Crystal & Symmetry & System & Functional & Remark & Result \\
\hline
Ra$_2$TeH$_2$ & I4/mmm, #139 & - & HSE06 & - & V/N 29.3 Å^3/atom \\
CdPb$_5$Se$_3$Te$_3$ & P1, #1 & point defect Bi$_{Te}$ (next to 1 Cd and 5 Pb), 1/6 substitution & HSE06 & - & substitution energy 1.81 eV \\
(1 1 0) ordered Zr$_{0.5}$Ti$_{0.5}$Pd surface & P4/mmm, #123 & thickness t = 6.5 Å & PBEsol & - & surface energy per unit area 1.71 J m-2 \\
Zn$_2$Ni$_4$La & I4/mmm, #139 & neutral point defect Vac$_{La}$, calculated in a cell of 28 atoms & PBEsol & - & N(E) within ~0.4 eV of E$_F$ 1.027 states/eV per atom \\
Ga$_3$Ru$_2$Mg$_3$ & P$\bar{6}$2m, #189 & point defect Pt$_{Ru}$, 1/6 substitution & mBEEF & doubtful: it includes the strain energy of another functional's geometry & substitution energy -0.88 eV \\
rock-salt cadmium selenide & - & point defect Fe$_{Cd}$, 1/16 substitution & OFR2 & - & N(E) within ~0.4 eV of E$_F$ 0.206 states/eV per atom; spin polarization near E$_F$ -59.55 %; net μ$_{spin}$ per cell 4.714 μ_B; largest local magnetic moment (spin contribution) 3.561 μ_B \\
ZrAg$_3$KSe$_4$ & P$\bar{4}$3m, #215 & - & r2SCAN & - & electron band mass 0.30 m0 \\
Ni$_4$MnGe & - & (100)-cut slab, slab thickness of about 11 Å, indexed in the ordered cell, Ni atoms nearest the surface replaced with Pd & PBEsol & - & mean nearest-neighbor separation 2.487 Å; thickness excluding van der Waals radii 10.32 Å; minimum distance d$_{min}$ from a substitution site to any atom in the rest of the slab 2.577 Å \\
CuK$_2$Rb$_3$AsP & R3m, #160 & - & PBEsol & - & S-wave velocity of the polycrystalline material 1.632 km/s; θ$_D$ from the mean sound velocity 172.8 K \\
Sn$_3$GaMg$_4$Ba$_2$ & P$\bar{4}$m2, #115 & neutral point defect Ba$_{i}$, calculated in a cell of 30 atoms & LDA & - & N(E) within ~0.4 eV of E$_F$ 0.262 states/eV per atom \\
Al$_3$ZnSc$_2$ & P6$_3$/mmc, #194 & - & r2SCAN+D3(BJ) & - & N(E) within ~0.4 eV of E$_F$ 0.631 states/eV per atom \\
PbSnSSe & P2/m & neutral Sn-on-S antisite, 32-atom cell, from the pure elements & r2SCAN+SOC & doubtful: it includes the strain energy of another functional's geometry & E$_f$ 1.90 eV \\
Bi$_2$Sr$_3$Se$_6$ & R$\bar{3}$m, #166 & point defect Sn$_{Bi}$, 1/6 substitution & r2SCAN+D3(BJ) & - & lattice parameter a 4.288 Å; c lattice constant 61.32 Å; average nearest-neighbor distance at the 6-coordinate dopant site 2.959 Å; ΔV/V (per-atom volumes) -0.517 % \\
(0 0 1) HgTlLiTe$_2$ surface & C2/m, #12 & thickness t = 9.1 Å & r2SCAN & - & surface energy per unit area 0.14 J m-2 \\
ordered Ba$_{2.5}$Sr$_{2.5}$Mg & C2/m, #12 & point defect Na$_{Sr}$ (13-fold site), 1/15 substitution & r2SCAN & - & N(E) within ~0.4 eV of E$_F$ 1.310 states/eV per atom \\
ReLiNaI$_6$ & P312, #149 & - & BEEF-vdW & not the ground state; doubtful & electron band mass 1.00 m0 \\
MnNaCs$_2$H$_6$ & P$\bar{3}$m1, #164 & - & MACE-MPA-0 (machine-learned potential) & - & elastic constant C$_{44}$ 4.38 GPa; Poisson's ratio ν$_H$ in the Hill approximation 0.314; polycrystalline longitudinal elastic wave velocity v$_l$ 3.340 km/s; S-wave velocity of the polycrystalline material 1.738 km/s; θ$_D$ from the mean sound velocity 217.6 K \\
(0 1 0) Cu$_2$AsSe$_2$S surface & Cmc2$_1$, #36 & thickness t = 3.7 Å & PBEsol & - & workfunction 5.40 eV \\
ordered BaTa$_{0.5}$Nb$_{0.5}$O$_3$ & Fm$\bar{3}$m, #225 & point defect Fe$_{Ta}$, 1/4 substitution & PBEsol & - & substitution energy 2.66 eV \\
Rh2Au3Zn4 & P-3m1 & (11-20) surface, 8.6 Å film & r2SCAN+SOC & - & N(E) within ~0.2 eV of E$_F$ 0.334 states/eV per atom \\
(1 0 0) BiBa$_4$I$_5$ surface & Immm, #71 & thickness t = 10.3 Å & r2SCAN & - & mean nearest-neighbor separation 3.405 Å; film thickness (nucleus to nucleus) 8.210 Å; closest atom–atom distance 3.292 Å \\
CuAu$_5$ & Cmmm, #65 & - & r2SCAN & - & N(E) within ~0.2 eV of E$_F$ 0.257 states/eV per atom \\
(11$\bar{2}$0) BeK$_4$P$_2$ surface & R$\bar{3}$m, #166 & thickness t = 5.5 Å & HSE06 & - & theoretical minimum vertical band gap 1.027 eV \\
Nb6WPt & I4/mmm & (100) surface, 11.4 Å film & SOGGA & - & workfunction 4.41 eV \\
(11$\bar{2}$0) In$_5$N$_4$P surface & R3m, #160 & thickness t = 5.4 Å & r2SCAN & - & mean nearest-neighbor separation 2.140 Å; film thickness (nucleus to nucleus) 4.821 Å; closest atom–atom distance 2.064 Å \\
RuSrBa$_2$O$_6$ & R$\bar{3}$, #148 & point defect S$_{O}$, 1/18 substitution & PBEsol & not the ground state & substitution energy 2.30 eV \\
BaZnSe2 & P42/m & (101) surface, 12.8 Å film & HSE06 & - & surface energy per unit area 0.30 J m-2 \\
(11$\bar{2}$0) K$_2$FrH$_3$ surface & P$\bar{3}$m1, #164 & thickness t = 8.3 Å & HSE06 & - & film thickness (nucleus to nucleus) 7.024 Å; closest atom–atom distance 2.677 Å \\
In$_2$Pt$_2$Sr & C2/m, #12 & - & r2SCAN+SOC & - & V/N 23.9 Å^3/atom \\
TiF3 & Pm-3m & Zr substituting for Ti, 1 in 8 & r2SCAN & - & net μ$_{spin}$ per cell 8 μ_B; largest local magnetic moment (spin contribution) 0.941 μ_B \\
TiP$_2$O$_6$F$_2$ & P$\bar{3}$, #147 & - & rVV10 & - & bulk modulus B$_0$ 30 GPa \\
Al$_5$W & P6$_3$22, #182 & - & PBEsol & - & N(E) within ~0.4 eV of E$_F$ 0.186 states/eV per atom \\